Simulation summary

| Compound | Symmetry | Case | Method | Remark | Result |
|---|---|---|---|---|---|
| monoclinic Ag9CuIn2Sn4 | Cm | +3% [100] uniaxial strain | DFT-LDA | - | density of states within about 0.4 eV of the Fermi energy 0.287 states/eV per atom |
| tetragonal TaRuRhAl | P4mm | keeping the TaRuCoAl lattice | DFT (PBE) | - | density of states within about 0.2 eV of the Fermi energy 0.665 states/eV per atom; Fermi-surface average of vF 3.189 10⁵ m/s |
| rhombohedral InAlPAs | R3m | ε_biax = +1% in the (0001) plane | DFT (PBEsol) | - | cell parameter a 4.113 Å; c-axis lattice parameter 19.97 Å; mass per unit volume 4.217 g cm⁻³; avg. NN distance rNN 2.476 Å; shortest Al–neighbor distance in the first coordination shell 2.444 Å; d_max from Al to its first coordination shell 2.465 Å |
| tetragonal ReGe2 | I4/mmm | - | PET-MAD-S 1.6 (machine-learned potential) | - | Hill shear modulus 48.32 GPa; Young's modulus (Voigt–Reuss–Hill average) 130.2 GPa; total-energy difference E − E_C2/m 259.0 meV per atom; VRH Poisson's ratio 0.347; longitudinal sound velocity vl (polycrystalline) 4.087 km/s; transverse sound velocity vt of the polycrystalline aggregate 1.976 km/s |
| orthorhombic ordered LaCl1.5I1.5 | Amm2 | -0.75% [100] uniaxial strain | PBE+D3(BJ) | - | static dielectric constant κ 11.1 |
| Mo3Ru5 | Pmm2 | - | BLYP | - | density of states within about 0.2 eV of the Fermi energy 1.042 states/eV per atom |
| orthorhombic Fe7Co | Cmmm | - | DFT (PBE) | - | formation enthalpy -0.01 eV atom⁻¹ |
| orthorhombic Au8S | Immm | relaxed from Immm | r2SCAN+D3(BJ) | doubtful: it includes the strain energy of another functional's geometry | formation enthalpy 0.25 eV atom⁻¹ |